We ran DFT-r2SCAN on the (111) tetragonal Sc4NiRh surface in I422 and found that its vacuum work function is 3.3 eV.